Calculated properties

ZrFe6Al6 [Immm] was studied in r2SCAN, where its energy of formation equals -0.35 eV per atom. Within r2SCAN, La₃Pd₂Zn₉ [No. 71] is found to have an elastic constant (C11) of 140 GPa, an elastic constant (C12) of 60.5 GPa, an elastic constant (C13) of 54.1 GPa, an elastic constant (C22) of 110 GPa, an elastic constant (C23) of 57.0 GPa and an elastic constant (C33) of 122 GPa. Within r²SCAN+rVV10, C₁₀H₁₀N₈Ni [No. 2] is found to have an elastic constant (C11) of 31.8 GPa, an elastic constant (C12) of 7.2 GPa, an elastic constant (C13) of 7.6 GPa, an elastic constant (C22) of 14.1 GPa, an elastic constant (C23) of 11.0 GPa and an elastic constant (C33) of 26.9 GPa. Within HSE06, K3Pr2DyTe6 [C2/m] (remark: 4f levels left out) is found to have a calculated least direct gap of 2.46 eV, a calculated band gap with spin-orbit coupling of 1.59 eV and a calculated least direct gap with spin-orbit coupling of 2.34 eV. Within r²SCAN+rVV10, PbZnInCl₅ [No. 15] is found to have a calculated band gap of 3.53 eV. Ni₃GeS₄ [No. 5] was studied in r²SCAN shifted to the HSE06 gap, where its calculated onset above band gap equals 0.04 eV, its onset of direct absorption at 10 per μm equals 1.15 eV, its direct absorption at 589 nm equals 73 per μm and its efficiency of an ideal solar cell 0.5 μm thick by direct absorption equals 30.0 %. Cu4Au3Al [Immm] was studied in r2SCAN, where its states at the Fermi level equals 0.24 per eV per atom. Within r²SCAN+rVV10, C₄H₄N₂ [No. 14] is found to have an energy of formation of 0.06 eV per atom. Sr₄PtI₄ [No. 12] was studied in r²SCAN+rVV10, where its electrons per atom (filled shells, Pt 5d) equals 9.6, its band centre from the Fermi level (filled shells, Pt 5d) equals -3.03 eV, its electrons per atom (filled shells, I 5p) equals 5.7 and its band centre from the Fermi level (filled shells, I 5p) equals -4.84 eV. CsLiSrI4 [P21/m] was studied in r²SCAN+rVV10, where its mean Bader charge (Cs) equals 0.84 e, its mean Bader charge (Li) equals 0.88 e, its mean Bader charge (Sr) equals 1.57 e and its mean Bader charge (I) equals -0.82 e. Within r²SCAN shifted to the HSE06 gap, SrCrSeO₆ [No. 5] is found to have a refractive index at long wavelengths of 1.98, an electronic permittivity of 3.93, a refractive index at 589 nm of 2.05, a birefringence at long wavelengths of 0.198, a birefringence at 589 nm of 0.243 and a Abbe number of 16. Ni2RhS4 [P-1] was studied in r2SCAN, where its elastic constant (C24) equals -11.9 GPa, its elastic constant (C25) equals -1.7 GPa, its elastic constant (C26) equals -19.0 GPa, its elastic constant (C34) equals -13.2 GPa, its elastic constant (C35) equals 22.8 GPa and its elastic constant (C36) equals -3.4 GPa. Ge₂SeS [No. 11] was studied in r²SCAN+rVV10, where its mean electron mass equals 0.39 electron masses. Li2Cu2TeO6 [C2/m] was studied in r2SCAN, where its sizes of spin moments (with spin-orbit coupling, Cu) equals 0.65 μB. Zr₂Rh₄Pt₂B [No. 139] was studied in r2SCAN, where its unscreened plasma energy of free electrons equals 3.29 eV, its least unscreened plasma energy over polarisations equals 3.17 eV, its lowest plasmon equals 21.42 eV, its sunlight absorbed by an opaque piece equals 46 %, its daylight through a 10 nm film equals 18 % and its width of hyperbolic range equals 0.00 eV. PtTeCl₂ [No. 11] was studied in r²SCAN+rVV10, where its volume equals 25.3 Å³ per atom.